Simulation summary

1. amorphous SiO2 with 4.1 OH per nm², band of the C-H stretch of CH3 bonded to N (the higher in wavenumber of 2 such; 3 modes per cell) at the reacting site after the step O-H* + SiMe2(NMe2)2 → O-SiMe(NMe2)2* + CH4, 1.5 nm² cell: r2SCAN+rVV10 (remark: such values missed their lab check in r2SCAN+rVV10; one small patch, and a learned potential made the glass; the product may have lower forms) ν̃_harm of the band's lowest-wavenumber component 3041 cm⁻¹, harmonic vibrational frequency of the band's highest mode 3050 cm⁻¹
2. Si(110) covered with adsorbed H, band of the bend of SiH bonded to Ge and two Si (4 modes per cell) at the reacting site before the step H* + H* → H2(g) (at two bonded surface atoms (Si-H and Ge-H)), 1.3 nm² cell: r2SCAN+rVV10 ν̃_harm of the band's lowest-wavenumber component 625 cm⁻¹, harmonic vibrational frequency of the band's highest mode 635 cm⁻¹
3. β-Si3N4(0001) functionalized with NH2 at 6.0/nm² and NH at 6.0/nm², band of the rock of NH2 bonded to Si (4 modes per cell) at the reacting site before the step N-H* + SiMe3(NMe2) → N-SiMe2(NMe2)* + CH4, 1.5 nm² cell: r2SCAN+rVV10 (remark: such values missed their lab check in r2SCAN+rVV10) ν̃_harm of the band's lowest-wavenumber component 854 cm⁻¹, harmonic vibrational frequency of the band's highest mode 895 cm⁻¹, harmonic vibrational wavenumber for light polarised along the surface normal 881 cm⁻¹, harmonic wavenumber for an electric field parallel to the surface 872 cm⁻¹
4. hydroxyl-terminated α-Al2O3(0001) (15.3 μ-OH/nm²), band of the O-H stretch of hydrogen-bonded OH bonded to two Al (2 modes per cell) at the reacting site before the step O-H* + HfI4 → O-HfI3* + HI, 1.4 nm² cell: r2SCAN+rVV10 (remark: such values missed their lab check in r2SCAN+rVV10) ν̃_harm of the band's lowest-wavenumber component 3581 cm⁻¹, harmonic vibrational frequency of the band's highest mode 3586 cm⁻¹
5. hydroxylated m-HfO2(-111) (2.3 terminal OH and 2.3 μ-OH per nm²), band of the skeletal bend at W bonded to five F and two O (mixed with the Hf-F stretch of F bonded to Hf and W; skeletal bend at Hf bonded to F and six O; the 2nd highest in wavenumber of 3 such; 3 modes per cell) at the reacting site after the step O-H* + WF6 → O-WF5* + HF, 1.3 nm² cell: r2SCAN+rVV10 (remark: such values missed their lab check in r2SCAN+rVV10; the product may have lower forms; less sure, as it couples to atoms that were held) ν̃_harm of the band's lowest-wavenumber component 403 cm⁻¹, harmonic vibrational frequency of the band's highest mode 450 cm⁻¹, harmonic vibrational wavenumber for light polarised along the surface normal 415 cm⁻¹, harmonic wavenumber for an electric field parallel to the surface 424 cm⁻¹
6. GaN(10-10) with 1 ML NH2 atop surface Ga and 1 ML H atop surface N (one per site), band of the scissor of NH2 bonded to Ga (6 modes per cell), 1.0 nm² cell: r2SCAN+rVV10 ν̃_harm of the band's lowest-wavenumber component 1554 cm⁻¹, harmonic vibrational frequency of the band's highest mode 1599 cm⁻¹
7. hydroxylated wz-ZnO(10-10) (surface densities in nm⁻²: terminal OH 3.0, bridging OH 3.0, H2O 3.0), band of the Zn-O stretch of OH2 bonded to Zn (mixed with the skeletal bend at Zn bonded to four O; 4 modes per cell), 1.3 nm² cell: r2SCAN+rVV10 (remark: such values missed their lab check in r2SCAN+rVV10) ν̃_harm of the band's lowest-wavenumber component 388 cm⁻¹, harmonic vibrational frequency of the band's highest mode 393 cm⁻¹
8. (0001)-oriented SiC (4H polytype) with one hydrogen atom bonded to each uppermost silicon atom, band of the rock of CH3 bonded to Si (the highest in wavenumber of 3 such; 3 modes per cell) at the reacting site after the step Si-H* + SiMe3(NMe2) → Si-SiMe3* + HNMe2, 1.0 nm² cell: r2SCAN+rVV10 (remark: the product may have lower forms) ν̃_harm of the band's lowest-wavenumber component 851 cm⁻¹, harmonic vibrational frequency of the band's highest mode 865 cm⁻¹, harmonic vibrational wavenumber for light polarised along the surface normal 865 cm⁻¹, harmonic wavenumber for an electric field parallel to the surface 852 cm⁻¹